Calculated properties

r²SCAN run on In₄GaScN₆ in #25 finished: orientationally averaged effective hole mass (harmonic average) = 0.312 mₑ, Ga₅ScN₆–In₅ScN₆ mixing energy (Pmm2 endmembers as reference) = 14.16 meV per atom
HSE12 run on SrBiAs in Cmcm, (001) surface, 8.7 Å film (remark: doubtful: the cells may differ in a second way, such as a distortion that only some of them made, so their differences needn't come from the stated change) finished: work function = 3.69 eV
GGA-PBEsol run on Zr₄PtCu in #123 finished: lowest ω_opt(Γ) (< 0 if imaginary) = 75.38 cm^-1
r²SCAN run on TiV₂C₂(010) surface in #71, 6.0 Å thick layer finished: surface energy per unit area = 2.34 J m-2
GGA-PBEsol run on Sr6Pt2Au in P-31m finished: bulk modulus = 29 GPa
GGA-PBEsol run on Na₂Li₂IrO₄ in #12 finished: lowest ω_opt(Γ) (< 0 if imaginary) = 154.0 cm^-1
HSE run on BaMgAu2Ga in I-4m2, (100) surface, 8.9 Å film (remark: doubtful) finished: density of electronic states g(E) within roughly 0.2 eV on either side of the Fermi level = 0.379 states/eV per atom
SOGGA run on Ba₃Ca₃As₂P₄ in #189, neutral Ba vacancy (V_Ba), 36-atom simulation cell, with respect to the elemental phases (remark: doubtful: it includes the strain energy of another functional's geometry) finished: ΔE_f = 4.15 eV